{"formula": "monoclinic Au2BiInSn", "sg": "C2/m", "xc": "MACE-MPA-0 (machine-learned potential)", "bulk modulus B [GPa]": 51}
{"formula": "cubic Cl6Rb2Re", "sg": "Fm-3m", "case": "neutral He interstitial defect (He_i), 36-atom cell, from the pure elements", "xc": "r2SCAN", "remark": "not the ground state", "defect formation energy [eV]": 0.24}